Within optB88-vdW//rev-vdW-DF2, SiH3 adsorbed on Mo(110) precovered with 7.1 F per nm² (1.12 nm² cell) (remark: the same calculation in rev-vdW-DF2 missed its lab check on clean surfaces; the layer rearranges into a higher form than its reference, and a lower one may exist; an adsorbed state may be short-lived) is found to have a formation energy (against SiH4(g) and H2(g)) of -1.36 eV and a change in adsorption energy from the clean surface (positive if weaker) of 0.59 eV.
F on O's site in amorphous In-Zn oxide (In:Zn = 1:2) (at an O site originally bonded to Zn at 1.95 Å, Zn at 2.03 Å, In at 2.12 Å, In at 2.51 Å, Fermi level at the conduction band minimum, against ½F2 and ½O2) was studied in HSE06 (relaxed in HSE06) (remark: a learned potential made the glass; not checked against measurements; one site in one model), where its formation energy (charge +1) equals -1.50 eV and its formation energy (charge -1) equals 0.34 eV.
adsorbed CHCHCHCHCHCHCHCH on Cu(111) was studied in rev-vdW-DF2 (remark: this method missed its lab check), where its formation energy (against CH4(g) and H2(g)) equals 9.91 eV.
Mo(NH3)(PF3) on Mo/N-terminated β-Mo2N(001) was studied in optB88-vdW//rev-vdW-DF2 (remark: the same calculation in rev-vdW-DF2 missed its lab check; some starts fell apart, so it may be short-lived), where its formation energy (against Mo(s), HF(g), PH3(g), NH3(g) and H2(g)) equals -2.30 eV.
CH adsorbed on Ru(0001) precovered with 3.9 CO per nm² (1.02 nm² cell) was studied in rev-vdW-DF2 (remark: this method missed its lab check on clean surfaces), where its formation energy (against CH4(g) and H2(g)) equals 0.54 eV and its change in adsorption energy from the clean surface (positive if weaker) equals 0.11 eV.
Within r2SCAN+rVV10//rev-vdW-DF2, NH adsorbed on the Al/Ir-terminated IrAl(110) surface (remark: the same calculation in rev-vdW-DF2 missed its lab check) is found to have a formation energy (against NH3(g) and H2(g)) of -0.13 eV.
Within r²SCAN, Cl interstitial in amorphous InGaZnO4 (cooling rate 270 K/ps) (at a site where it rests at charge -1 as a chloride ion, with Cl bonded to Zn at 2.47 Å, Zn at 2.52 Å, Ga at 2.53 Å, Fermi level at the conduction band minimum, against ½Cl2) (remark: a learned potential made the glass; not checked against measurements; one site in one model) is found to have a formation energy (charge -1) of -0.58 eV.
nitrogen substituting for oxygen in amorphous indium gallium oxide with In:Ga = 1:2 (for E_F at the conduction band minimum and ½N2 and ½O2 reservoirs, at the oxygen site formerly bound to gallium at 1.86, 1.87 and 2.06 Å) was studied in DD-PBE0 (remark: a learned potential made the glass; not checked against measurements, and a related check on crystals missed; a single hole may be bound too weakly; one site in one model), where its formation energy (charge 0) equals 4.68 eV.
the O-site F dopant in amorphous InGaZnO (In/Ga/Zn = 2/1/2) (O site, pre-defect bonds 1.93/1.93 Å to Zn and 2.16/2.22 Å to In, E_F = E_C, vs. ½F2 and ½O2) was studied in HSE06 (relaxed in HSE06) (remark: a learned potential made the glass; not checked against measurements; one site in one model; includes a lasting rearrangement of the glass), where its formation energy (charge -1) equals 1.07 eV.
Within HISS, the O-site F dopant in amorphous InGaZnO (In/Ga/Zn = 1/3/2) (O site, originally CN = 3 with r(O–Ga) = 1.86, 1.89 Å and r(O–In) = 2.19 Å, E_C − E_F = 0, w.r.t. ½F2 and ½O2) (remark: a learned potential made the glass; not checked against measurements; one site in one model) is found to have a formation energy (charge +1) of 0.19 eV.
Within r²SCAN, H_i point defect near the interface of a-HfO2 on a-InGaZn4O7 (0.7 Å into a-HfO2 from interface 2, q = +1: 1 O neighbors, q = -1: 1 In + 1 Zn neighbors, E_F = E_VBM(a-InGaZn4O7), H2 molecule reference) (remark: one site in one model; its depth differs with its charge; not checked against measurements) is found to have a formation energy (charge -1) of 2.49 eV.
RhO(cod) adsorbed on Rh(111) (cod: 1,5-cyclooctadiene) was studied in optB88-vdW//rev-vdW-DF2 (remark: the same calculation in rev-vdW-DF2 missed its lab check), where its formation energy (against Rh(s), CH4(g), H2O(g) and H2(g)) equals 6.90 eV.
Within RPBE//rev-vdW-DF2, CH3CH2CH2CH2 on the Si-terminated (021) facet of TiSi2 in the C49 structure (axis convention a < c < b) (remark: the same calculation in rev-vdW-DF2 missed its lab check) is found to have a formation energy (against CH4(g) and H2(g)) of 2.83 eV.
an O vacancy near the interface of m-HfO2(001) on a-SiO2 (5.9 Å into the monoclinic HfO2 from interface 2, at a site bonded to 3 Hf, Fermi level at the VBM of monoclinic HfO2, against O2 molecules) was studied in HISS (remark: one site in one model; not checked against measurements), where its formation energy (charge +2) equals -2.32 eV, its formation energy (charge +1) equals 2.05 eV, its formation energy (charge 0) equals 6.87 eV, its formation energy (charge -1) equals 13.03 eV and its formation energy (charge -2) equals 19.40 eV.
a N2 molecule at an interstitial site in amorphous InGaZnO with an In:Ga:Zn ratio of 1:1:4 (site-averaged next to voids, Fermi level at E_c, reference state: gaseous N2) was studied in DD-PBE0 (remark: a learned potential made the glass; not checked against measurements; without dispersion), where its formation energy (charge 0) equals 1.18 eV.
the O-site N dopant in amorphous InGaZnO (In/Ga/Zn = 5/1/6) (site-averaged, Fermi level at the conduction band minimum (n-type limit), ½N2 and ½O2 references) was studied in HSE06 (remark: a learned potential made the glass; not checked against measurements, and a related check on crystals missed; a single hole may be bound too weakly), where its formation energy (charge 0) equals 4.68 eV.